First-principles data

amorphous InGaZnO4 of low density (5.24 g/cm³), O atom (bonded to 1 In, 1 Ga and 1 Zn; 3.79 Å from the defect) at interstitial H (charge -1; as H on metal; nearest metals In at 1.8 Å, In at 1.9 Å, Zn at 2.8 Å, Zn at 3.0 Å and Zn at 3.3 Å) by r2SCAN (remark: such values missed their lab check; a learned potential made the glass; usually not the lowest form at this charge; includes a lasting rearrangement of the glass; the sign means little, as η is near 1) → C_Q(¹⁷O) -4.68 MHz, EFG asymmetry parameter η 1
amorphous mixed oxide of indium, gallium and zinc in the atomic proportions 4:2:3, O atom (neighbours In at 2.10 Å (which has 6 O), In at 2.15 Å (5 O), In at 2.27 Å (6 O), In at 2.28 Å (5 O); 2.4 Å from the defect) at interstitial H (charge -1; as H on metal; nearest metals In at 1.8 Å, In at 2.0 Å, Ga at 2.1 Å, In at 2.6 Å and In at 3.5 Å) by r2SCAN (remark: such values missed their lab check; a learned potential made the glass; usually not the lowest form at this charge) → C_Q(¹⁷O) -1.35 MHz, EFG asymmetry parameter η 0.87